1. IrMoGe$_2$ (space group P2$_1$): PBEsol V/N 14.9 Å3/atom
2. Sn$_2$AuAgNi$_4$ (space group P4/mmm), ε$_{biax}$ = +1.5% in the (001) plane, all other strains zero: MACE-MPA-0 (machine-learned potential) strain energy per atom 5.643 meV per atom, mean in-plane stress σ$_∥$ (positive = tensile) 3.896 GPa
3. ordered SnS$_{0.5}$Se$_{1.5}$ (space group P3m1), -0.75% (0001) biaxial strain: LDA calculated direct gap E$_g$,dir 0.764 eV
4. Ni4AgCuSn2 (space group R-3m), +2.25% uniaxial strain along [0001], other dimensions held: PBEsol average DOS within approximately ±0.2 eV of the Fermi level 0.534 states/eV per atom, strain energy per atom 4.836 meV per atom, stress along the uniaxial loading direction (positive for tension) 5.193 GPa